First-principles data

| formula | space group | functional | result |
|---|---|---|---|
| SnRh$_{2}$RuSc$_{4}$ | No. 166 | DFT-r2SCAN | mean Bader basin volume (Sc) 10.6 Å³; mean Bader basin volume (Ru) 23.8 Å³; mean Bader basin volume (Rh) 24.8 Å³; mean Bader basin volume (Sn) 27.5 Å³ |
| BiY$_{6}$As$_{2}$P$_{3}$ | No. 12 | DFT-r2SCAN | mean Bader basin volume (Y) 15.6 Å³; mean Bader basin volume (Bi) 39.4 Å³; mean Bader basin volume (As) 34.2 Å³; mean Bader basin volume (P) 32.2 Å³ |
| SnPtSe | No. 198 | DFT-r2SCAN | mean Bader basin volume (Pt) 21.9 Å³; mean Bader basin volume (Sn) 19.0 Å³; mean Bader basin volume (Se) 22.2 Å³ |
| SnSc$_{6}$Te$_{5}$ | No. 12 | r2SCAN+rVV10 | mean Bader basin volume (Sc) 12.6 Å³; mean Bader basin volume (Sn) 37.8 Å³; mean Bader basin volume (Te) 38.0 Å³ |
| ZnIr$_{2}$ | No. 164 | DFT-r2SCAN | mean Bader basin volume (Ir) 15.5 Å³; mean Bader basin volume (Zn) 10.9 Å³ |
| Ga$_{2}$Cu$_{3}$Sr | No. 191 | DFT-r2SCAN | mean Bader basin volume (Sr) 18.1 Å³; mean Bader basin volume (Cu) 16.9 Å³; mean Bader basin volume (Ga) 16.7 Å³ |
| Ca3NiPt8 | R-3m | DFT-r2SCAN | mean Bader basin volume (Ca) 12.7 Å³; mean Bader basin volume (Ni) 13.2 Å³; mean Bader basin volume (Pt) 20.4 Å³ |
| FeNa$_{5}$Cl$_{8}$ | No. 65 | r2SCAN+U+rVV10 | mean Bader basin volume (Na) 9.0 Å³; mean Bader basin volume (Fe) 9.2 Å³; mean Bader basin volume (Cl) 33.8 Å³ |
| UCeTl$_{2}$S$_{4}$ | No. 10 | r2SCAN+rVV10 | mean Bader basin volume (Tl) 30.8 Å³; mean Bader basin volume (Ce) 20.5 Å³; mean Bader basin volume (U) 21.3 Å³; mean Bader basin volume (S) 29.4 Å³ |
| AsI | No. 12 | r2SCAN+rVV10 | mean Bader basin volume (As) 23.6 Å³; mean Bader basin volume (I) 41.4 Å³ |
| Al$_{2}$GaIr$_{2}$NiTi$_{3}$ | No. 38 | DFT-r2SCAN | mean Bader basin volume (Ti) 9.7 Å³; mean Bader basin volume (Ni) 20.9 Å³; mean Bader basin volume (Ir) 25.8 Å³; mean Bader basin volume (Ga) 14.8 Å³; mean Bader basin volume (Al) 7.7 Å³ |
| K4CaF6 | R-3c | DFT-r2SCAN | mean Bader basin volume (K) 19.6 Å³; mean Bader basin volume (Ca) 11.0 Å³; mean Bader basin volume (F) 17.3 Å³ |
| Au$_{2}$CuRbS$_{2}$ | No. 12 | r2SCAN+rVV10 | mean Bader basin volume (Rb) 27.3 Å³; mean Bader basin volume (Cu) 16.2 Å³; mean Bader basin volume (Au) 28.4 Å³; mean Bader basin volume (S) 25.6 Å³ |
| PdCoTa | No. 12 | DFT-r2SCAN | mean Bader basin volume (Ta) 13.5 Å³; mean Bader basin volume (Co) 12.8 Å³; mean Bader basin volume (Pd) 17.2 Å³ |
| Sc$_{4}$SiCBi | No. 63 | DFT-r2SCAN | mean Bader basin volume (Sc) 11.8 Å³; mean Bader basin volume (Si) 37.6 Å³; mean Bader basin volume (C) 16.2 Å³; mean Bader basin volume (Bi) 40.8 Å³ |
| RhMnEuGe$_{2}$ | No. 119 | DFT-r2SCAN | mean Bader basin volume (Eu) 18.8 Å³; mean Bader basin volume (Mn) 13.1 Å³; mean Bader basin volume (Rh) 20.4 Å³; mean Bader basin volume (Ge) 19.9 Å³ |